gaseous Mo(CO)4(OH2)⁺, doublet, cation of: aquatetracarbonylmolybdenum by ωB97X-D3(BJ) → max. bond angle C-Mo-O 161 °